Relaxed structures from a DFT study of Al(acac)I2 adsorbed on Al-terminated Ni2Al3(10-11)

They can include metastable forms and reference structures, such as a clean host or a free molecule. Learned potentials proposed many of the starting structures, and made any amorphous part.

A slab (Al97C5H7I2Ni48O2), relaxed in rev-vdW-DF2 with the first 80 atoms held:
161
Lattice="14.4624 0 0 -5.5086 13.3723 0 0 0 27.5" pbc="T T F"
Al 3.022 0.398 6
Al 11.372 2.069 6
Al 5.26 3.741 6
Al -0.852 5.412 6
Al 7.498 7.084 6
Al 1.386 8.755 6
Al 9.737 10.427 6
Al 3.625 12.099 6
Al 5.679 1.039 6.108
Al 8.526 1.554 6.054
Al -0.432 2.711 6.108
Al 2.414 3.226 6.054
Al 7.918 4.382 6.108
Al 10.764 4.897 6.054
Al 1.806 6.054 6.108
Al 4.652 6.569 6.054
Al 10.156 7.725 6.108
Al -1.46 8.24 6.054
Al 4.044 9.397 6.108
Al 6.891 9.912 6.054
Al -2.068 11.068 6.108
Al 0.779 11.583 6.054
Al 6.283 12.74 6.108
Al -5.333 13.255 6.054
Ni 1.365 1.507 7.418
Ni 9.716 3.178 7.418
Ni 3.604 4.85 7.418
Ni -2.508 6.521 7.418
Ni 5.842 8.193 7.418
Ni -0.27 9.864 7.418
Ni 8.081 11.536 7.418
Ni 1.969 13.207 7.418
Ni 10.133 0.478 7.528
Ni 4.022 2.149 7.528
Ni 12.372 3.821 7.528
Ni 6.26 5.492 7.528
Ni 0.148 7.164 7.528
Ni 8.498 8.835 7.528
Ni 2.386 10.507 7.528
Ni -3.725 12.178 7.528
Al 5.819 0.945 8.839
Al -0.292 2.617 8.839
Al 8.058 4.288 8.839
Al 1.946 5.96 8.839
Al 10.296 7.631 8.839
Al 4.184 9.303 8.839
Al -1.928 10.974 8.839
Al 6.423 12.646 8.839
Al 2.973 0.43 8.892
Al 8.477 1.587 8.946
Al 11.324 2.102 8.892
Al 2.365 3.258 8.946
Al 5.212 3.773 8.892
Al 10.716 4.929 8.946
Al -0.9 5.445 8.892
Al 4.604 6.601 8.946
Al 7.45 7.116 8.892
Al -1.508 8.273 8.946
Al 1.338 8.788 8.892
Al 6.843 9.944 8.946
Al 9.689 10.459 8.892
Al 0.73 11.616 8.946
Al 3.577 12.131 8.892
Al -5.381 13.287 8.946
Ni 10.275 0.383 10.257
Ni 4.163 2.054 10.257
Ni 12.514 3.726 10.257
Ni 6.402 5.397 10.257
Ni 0.29 7.069 10.257
Ni 8.64 8.74 10.257
Ni 2.529 10.412 10.257
Ni -3.583 12.083 10.257
Ni 12.932 1.025 10.366
Ni 6.82 2.696 10.366
Ni 0.708 4.368 10.366
Ni 9.058 6.04 10.366
Ni 2.946 7.711 10.366
Ni -3.166 9.383 10.366
Ni 5.185 11.054 10.366
Ni -0.927 12.726 10.366
Al 8.592 1.509 11.625
Al 2.484 3.167 11.637
Al -1.38 8.189 11.631
Al 0.856 11.515 11.644
Al 2.938 0.461 11.75
Al 5.795 0.964 11.698
Al -0.332 2.643 11.748
Al 8.022 4.31 11.72
Al 10.852 4.842 11.659
Al 1.923 5.964 11.721
Al 4.738 6.519 11.656
Al 10.276 7.653 11.708
Al 4.152 9.335 11.747
Al 6.975 9.868 11.678
Al 9.637 10.489 11.749
Al -1.972 10.996 11.734
Al 6.4 12.659 11.729
Al -5.247 13.189 11.693
Al 11.267 2.133 11.751
Al 5.17 3.795 11.782
Al -0.929 5.48 11.779
Al 7.411 7.146 11.77
Al 1.307 8.803 11.78
Al 3.528 12.158 11.759
Ni 13.07 0.928 13.189
Ni 1.294 1.515 13.248
Ni 7.001 2.573 13.222
Ni 9.22 5.942 13.166
Ni 3.12 7.591 13.207
Ni -2.962 9.254 13.199
Ni -0.76 12.602 13.169
Ni 1.849 13.264 13.246
Ni 9.625 3.246 13.26
Ni 0.899 4.214 13.254
Ni 3.521 4.912 13.295
Ni -2.601 6.577 13.267
Ni 5.782 8.268 13.3
Ni -0.339 9.899 13.275
Ni 5.372 10.948 13.262
Ni 7.993 11.621 13.324
Al 8.872 1.311 14.339
Al 2.973 0.276 14.434
Al 5.538 1.107 14.434
Al 2.758 2.964 14.371
Al 4.911 6.417 14.445
Al -1.119 7.982 14.393
Al 9.811 10.504 14.411
Al 0.982 11.441 14.449
Al 3.574 12.041 14.443
Al 11.419 2.166 14.474
Al 5.309 3.769 14.496
Al 7.887 4.428 14.491
Al 10.932 4.785 14.477
Al -0.913 5.266 14.472
Al 1.667 6.12 14.46
Al 7.525 7.083 14.472
Al 10.064 7.814 14.457
Al 1.446 8.79 14.494
Al 4.026 9.41 14.53
Al 7.168 9.773 14.531
Al -2.062 11.057 14.523
Al 6.17 12.835 14.536
Al -0.356 2.619 14.597
Al -5.211 13.182 14.632
O 6.246 13.212 16.45
O -0.074 0.239 16.466
C -0.344 1.701 16.6
C 11.578 1.276 16.658
C 12.75 2.005 16.923
H 9.454 1.082 16.988
H 1.726 2.175 16.992
H 12.588 3.006 17.337
C 10.328 1.572 17.447
C 0.736 2.347 17.444
I 7.403 10.118 17.435
H 10.141 2.656 17.489
H 0.57 3.434 17.507
Al 7.658 12.687 17.457
H 10.425 1.189 18.477
H 0.751 1.932 18.465
I 7.687 13.347 19.882

A slab (Al97C5H7I2Ni48O2), relaxed in rev-vdW-DF2 with the first 80 atoms held:
161
Lattice="14.4624 0 0 -5.5086 13.3723 0 0 0 27.5" pbc="T T F"
Al 3.022 0.398 6
Al 11.372 2.069 6
Al 5.26 3.741 6
Al -0.852 5.412 6
Al 7.498 7.084 6
Al 1.386 8.755 6
Al 9.737 10.427 6
Al 3.625 12.099 6
Al 5.679 1.039 6.108
Al 8.526 1.554 6.054
Al -0.432 2.711 6.108
Al 2.414 3.226 6.054
Al 7.918 4.382 6.108
Al 10.764 4.897 6.054
Al 1.806 6.054 6.108
Al 4.652 6.569 6.054
Al 10.156 7.725 6.108
Al -1.46 8.24 6.054
Al 4.044 9.397 6.108
Al 6.891 9.912 6.054
Al -2.068 11.068 6.108
Al 0.779 11.583 6.054
Al 6.283 12.74 6.108
Al -5.333 13.255 6.054
Ni 1.365 1.507 7.418
Ni 9.716 3.178 7.418
Ni 3.604 4.85 7.418
Ni -2.508 6.521 7.418
Ni 5.842 8.193 7.418
Ni -0.27 9.864 7.418
Ni 8.081 11.536 7.418
Ni 1.969 13.207 7.418
Ni 10.133 0.478 7.528
Ni 4.022 2.149 7.528
Ni 12.372 3.821 7.528
Ni 6.26 5.492 7.528
Ni 0.148 7.164 7.528
Ni 8.498 8.835 7.528
Ni 2.386 10.507 7.528
Ni -3.725 12.178 7.528
Al 5.819 0.945 8.839
Al -0.292 2.617 8.839
Al 8.058 4.288 8.839
Al 1.946 5.96 8.839
Al 10.296 7.631 8.839
Al 4.184 9.303 8.839
Al -1.928 10.974 8.839
Al 6.423 12.646 8.839
Al 2.973 0.43 8.892
Al 8.477 1.587 8.946
Al 11.324 2.102 8.892
Al 2.365 3.258 8.946
Al 5.212 3.773 8.892
Al 10.716 4.929 8.946
Al -0.9 5.445 8.892
Al 4.604 6.601 8.946
Al 7.45 7.116 8.892
Al -1.508 8.273 8.946
Al 1.338 8.788 8.892
Al 6.843 9.944 8.946
Al 9.689 10.459 8.892
Al 0.73 11.616 8.946
Al 3.577 12.131 8.892
Al -5.381 13.287 8.946
Ni 10.275 0.383 10.257
Ni 4.163 2.054 10.257
Ni 12.514 3.726 10.257
Ni 6.402 5.397 10.257
Ni 0.29 7.069 10.257
Ni 8.64 8.74 10.257
Ni 2.529 10.412 10.257
Ni -3.583 12.083 10.257
Ni 12.932 1.025 10.366
Ni 6.82 2.696 10.366
Ni 0.708 4.368 10.366
Ni 9.058 6.04 10.366
Ni 2.946 7.711 10.366
Ni -3.166 9.383 10.366
Ni 5.185 11.054 10.366
Ni -0.927 12.726 10.366
Al 10.835 4.859 11.623
Al -1.367 8.191 11.638
Al 6.963 9.865 11.639
Al 5.799 0.951 11.703
Al 8.603 1.479 11.674
Al 11.271 2.154 11.718
Al -0.287 2.617 11.729
Al 2.489 3.191 11.669
Al 8.021 4.319 11.721
Al 1.896 5.989 11.743
Al 4.737 6.52 11.65
Al 10.268 7.65 11.717
Al 4.165 9.336 11.733
Al 9.643 10.463 11.745
Al -1.967 11.001 11.729
Al 0.87 11.517 11.667
Al -5.265 13.183 11.672
Al 2.919 0.486 11.76
Al 5.171 3.8 11.767
Al -0.943 5.472 11.758
Al 7.417 7.149 11.773
Al 1.301 8.809 11.755
Al 3.529 12.144 11.789
Al 6.346 12.686 11.786
Ni 13.084 0.911 13.169
Ni 6.959 2.597 13.158
Ni 9.597 3.22 13.238
Ni 0.873 4.251 13.248
Ni 9.264 5.896 13.236
Ni 3.127 7.61 13.198
Ni -2.967 9.259 13.191
Ni -0.331 9.941 13.219
Ni 8.009 11.544 13.205
Ni -0.754 12.593 13.156
Ni 3.53 4.92 13.265
Ni -2.589 6.592 13.251
Ni 5.759 8.248 13.287
Ni 5.395 10.953 13.29
Ni 1.854 13.246 13.317
Ni 1.212 1.591 13.543
Al 11.199 4.575 14.318
Al 3.02 0.298 14.412
Al 5.547 1.115 14.441
Al 11.199 1.846 14.364
Al -0.8 2.913 14.425
Al -0.777 5.556 14.445
Al -1.218 8.134 14.427
Al 1.395 8.759 14.448
Al 7.212 9.698 14.408
Al 9.807 10.379 14.421
Al 8.609 1.462 14.518
Al 2.764 3.068 14.459
Al 5.313 3.776 14.476
Al 7.893 4.389 14.508
Al 1.802 6.092 14.524
Al 4.887 6.421 14.454
Al 7.511 7.033 14.476
Al 10.105 7.755 14.476
Al 3.948 9.495 14.486
Al 3.723 12.215 14.483
Al -5.144 12.941 14.48
Al -2.041 11.063 14.593
Al 0.971 11.44 14.599
Al 6.479 12.68 14.747
Al 0.921 1.526 16.132
O -0.537 2.617 16.304
O 8.925 13.337 16.266
C 7.487 13.11 16.604
I -0.56 11.288 17
C 12.814 2.249 17.086
H 7.89 11.042 17.13
C 12.403 0.963 17.179
H 11.996 4.235 17.162
C 7.45 11.944 17.583
H 11.519 0.796 17.802
C 12.241 3.4 17.841
H 6.409 11.714 17.86
I 2.529 2.222 17.966
H 11.336 3.105 18.388
H 8.017 12.172 18.502
H -1.478 3.783 18.56

A slab (Al97C5H7I2Ni48O2), relaxed in rev-vdW-DF2 with the first 80 atoms held:
161
Lattice="14.4624 0 0 -5.5086 13.3723 0 0 0 27.5" pbc="T T F"
Al 3.022 0.398 6
Al 11.372 2.069 6
Al 5.26 3.741 6
Al -0.852 5.412 6
Al 7.498 7.084 6
Al 1.386 8.755 6
Al 9.737 10.427 6
Al 3.625 12.099 6
Al 5.679 1.039 6.108
Al 8.526 1.554 6.054
Al -0.432 2.711 6.108
Al 2.414 3.226 6.054
Al 7.918 4.382 6.108
Al 10.764 4.897 6.054
Al 1.806 6.054 6.108
Al 4.652 6.569 6.054
Al 10.156 7.725 6.108
Al -1.46 8.24 6.054
Al 4.044 9.397 6.108
Al 6.891 9.912 6.054
Al -2.068 11.068 6.108
Al 0.779 11.583 6.054
Al 6.283 12.74 6.108
Al -5.333 13.255 6.054
Ni 1.365 1.507 7.418
Ni 9.716 3.178 7.418
Ni 3.604 4.85 7.418
Ni -2.508 6.521 7.418
Ni 5.842 8.193 7.418
Ni -0.27 9.864 7.418
Ni 8.081 11.536 7.418
Ni 1.969 13.207 7.418
Ni 10.133 0.478 7.528
Ni 4.022 2.149 7.528
Ni 12.372 3.821 7.528
Ni 6.26 5.492 7.528
Ni 0.148 7.164 7.528
Ni 8.498 8.835 7.528
Ni 2.386 10.507 7.528
Ni -3.725 12.178 7.528
Al 5.819 0.945 8.839
Al -0.292 2.617 8.839
Al 8.058 4.288 8.839
Al 1.946 5.96 8.839
Al 10.296 7.631 8.839
Al 4.184 9.303 8.839
Al -1.928 10.974 8.839
Al 6.423 12.646 8.839
Al 2.973 0.43 8.892
Al 8.477 1.587 8.946
Al 11.324 2.102 8.892
Al 2.365 3.258 8.946
Al 5.212 3.773 8.892
Al 10.716 4.929 8.946
Al -0.9 5.445 8.892
Al 4.604 6.601 8.946
Al 7.45 7.116 8.892
Al -1.508 8.273 8.946
Al 1.338 8.788 8.892
Al 6.843 9.944 8.946
Al 9.689 10.459 8.892
Al 0.73 11.616 8.946
Al 3.577 12.131 8.892
Al -5.381 13.287 8.946
Ni 10.275 0.383 10.257
Ni 4.163 2.054 10.257
Ni 12.514 3.726 10.257
Ni 6.402 5.397 10.257
Ni 0.29 7.069 10.257
Ni 8.64 8.74 10.257
Ni 2.529 10.412 10.257
Ni -3.583 12.083 10.257
Ni 12.932 1.025 10.366
Ni 6.82 2.696 10.366
Ni 0.708 4.368 10.366
Ni 9.058 6.04 10.366
Ni 2.946 7.711 10.366
Ni -3.166 9.383 10.366
Ni 5.185 11.054 10.366
Ni -0.927 12.726 10.366
Al 8.604 1.5 11.631
Al -1.393 8.196 11.625
Al 0.872 11.538 11.644
Al -5.252 13.212 11.637
Al 2.932 0.451 11.75
Al 5.782 0.978 11.734
Al -0.332 2.643 11.748
Al 2.507 3.171 11.693
Al 5.165 3.81 11.749
Al 8.03 4.299 11.708
Al 10.849 4.837 11.659
Al 1.925 5.976 11.729
Al 4.725 6.508 11.678
Al 10.263 7.657 11.72
Al 4.142 9.32 11.747
Al 6.969 9.852 11.656
Al -1.954 10.99 11.698
Al 6.41 12.665 11.721
Al 11.28 2.115 11.779
Al -0.95 5.485 11.752
Al 7.408 7.141 11.77
Al 1.294 8.823 11.759
Al 9.653 10.489 11.782
Al 3.551 12.154 11.78
Ni 1.331 1.569 13.248
Ni 7.017 2.557 13.199
Ni 0.85 4.277 13.188
Ni 9.21 5.927 13.166
Ni -2.983 9.262 13.222
Ni -0.368 9.954 13.246
Ni 5.362 10.94 13.207
Ni -0.749 12.618 13.169
Ni 13.147 0.907 13.254
Ni 9.629 3.243 13.267
Ni 3.491 4.899 13.324
Ni -2.606 6.58 13.26
Ni 3.115 7.578 13.262
Ni 5.75 8.22 13.3
Ni 7.992 11.589 13.295
Ni 1.91 13.259 13.275
Al -1.102 8.012 14.338
Al 3.116 0.489 14.434
Al 8.895 1.337 14.393
Al 5.217 3.643 14.411
Al 1.421 8.825 14.443
Al 7.13 9.73 14.445
Al -2.185 11.174 14.434
Al 0.987 11.45 14.449
Al -4.96 13.035 14.37
Al 5.692 1.038 14.523
Al 11.485 2.182 14.472
Al 7.801 4.434 14.457
Al 10.93 4.785 14.477
Al -0.924 5.331 14.475
Al 1.673 6.122 14.535
Al 4.886 6.365 14.53
Al 7.509 7.059 14.472
Al 10.102 7.736 14.491
Al 4.025 9.408 14.53
Al 9.729 10.37 14.496
Al 3.616 12.03 14.494
Al 6.168 12.843 14.46
Al -0.319 2.674 14.596
Al 2.528 3.141 14.632
O 1.353 5.908 16.449
O 1.99 3.322 16.465
C 0.536 3.012 16.6
C -0.043 5.521 16.656
C -0.268 4.16 16.923
H 0.889 0.916 16.987
H -0.677 7.558 16.989
H -1.254 3.927 17.337
C 0.352 1.766 17.44
I 4.653 6.017 17.436
C -0.795 6.563 17.445
H 13.747 1.503 17.505
Al 2.376 4.803 17.457
H -1.867 6.32 17.486
H 0.743 1.908 18.461
H -0.405 6.618 18.477
I 1.776 4.522 19.882
